## NaCl-type GaN, Cr at the Ga position, 1 out of 27
HSE06 hybrid DFT results
unit-cell parameter a: 4.208 Å
⟨d⟩ from the doped site to its 6 NNs: 2.101 Å
ΔV/V (per-atom volumes): -0.097 %

## IrTe5(010) slab (C2/m, #12), 6.1 Å thick film
r²SCAN+SOC results
remark: doubtful: it includes the strain energy of another functional's geometry
surface energy per unit area: 0.48 J/m^2

## YPd2Si2, (100)-oriented film, thickness: approx. 8 Å
HSE06 hybrid DFT results
calculated E_gap: 0.00 eV

## UB2O6 (C2/c, #15), 2D sheet, 1-layer
r²SCAN+D3(BJ) results
cleavage energy: 0.37 J/m^2

## ScPd5Te (P4/mmm), I substituting for Te, 1 in 4
r2SCAN meta-GGA results
electronic DOS in a window of about ±0.4 eV centered on the Fermi energy: 0.391 states/eV per atom

## LiInP2O7 (P2_1, #4), neutral interstitial Li, calculated in a cell of 44 atoms
GW (G0W0@r²SCAN) results
calculated max. energy gap near EF: 3.465 eV
calculated ε(lowest unoccupied) − ε(highest occupied): 2.642 eV

## Nb2S (C2/m, #12)
r²SCAN+SOC results
electronic DOS in a window of about ±0.4 eV centered on the Fermi energy: 0.546 states/eV per atom

## Ta3TiC4(11-20) slab (R-3m, #166), 7.8 Å thick film
DFT (PBEsol) results
calculated E_gap: 0.00 eV

## TiPd4 (I4/m, #87)
EAM (force field) results
mean atomic volume: 15.5 Å³ per atom

## BaBi5(100) slab (Immm, #71), 5.1 Å thick film
r2SCAN meta-GGA results
surface energy per unit area: 0.19 J/m^2

## Y2BiTe (R-3m), (11-20) surface, 10.9 Å film
DFT (PBEsol) results
electronic DOS in a window of about ±0.2 eV centered on the Fermi energy: 0.517 states/eV per atom

## cubic La2O3
HSE06 hybrid DFT results
remark: doubtful: it includes the strain energy of another functional's geometry
formation energy per atom: -3.53 eV atom⁻¹
measured: La2O3 (A): formation enthalpy = -1791.6 kJ/mol (298 K)

## Hf4Ru3Ir (I4/mmm, #139)
r²SCAN+rVV10 results
formation energy per atom: -0.88 eV atom⁻¹

## SrGa2B2O7 (R32), Al substituting for B, 1 in 8
DFT (PBEsol) results
substitution energy E_sub: 0.48 eV

## Y4PtGa3 (P1, #1), neutral interstitial Pt, calculated in a cell of 32 atoms
rev-vdW-DF2 results
electronic DOS in a window of about ±0.4 eV centered on the Fermi energy: 0.777 states/eV per atom

## Ti3MoSi4(010) slab (Cmc2_1, #36), 9.9 Å thick film
HSE06 hybrid DFT results
calculated E_gap: 0.00 eV

## Mn2GeO4(010) slab (Pbam, #55), 4.6 Å thick film
HSE06 hybrid DFT results
remark: not the ground state
calculated E_gap: 1.64 eV

## Mg5Zr4 (I4/mmm, #139)
r²SCAN+SOC results
remark: doubtful: it includes the strain energy of another functional's geometry
formation energy per atom: 0.01 eV atom⁻¹

## Co2Ru4Ge2Si (Amm2)
r2SCAN meta-GGA results
ρ: 9.713 g/cm^3
⟨dNN⟩: 2.464 Å
unit-cell parameter a: 2.889 Å
lattice constant b: 11.97 Å
lattice parameter c: 6.878 Å
average distance d_avg from Ru to the 12 nearest atoms: 2.697 Å

## BaCu2Al (R-3m, #166)
HSE06 hybrid DFT results
calculated E_gap: 0.00 eV

## Mg3ZnAl3Ge2(10-10) slab (P-62m, #189), 5.8 Å thick film
DFT (PBEsol) results
work function Φ: 4.21 eV

## Mg6Y2Zr (P6/mmm, #191)
DFT-LDA results
remark: doubtful: it includes the strain energy of another functional's geometry
formation energy per atom: 0.01 eV atom⁻¹

## CoPt2Cu (R-3m, #166)
DFT-LDA results
calculated E_gap: 0.00 eV

## IrB, (11-20)-oriented film, ~14 Å thick, outermost Ir replaced by Rh
HSE06 hybrid DFT results
calculated E_gap: 0.00 eV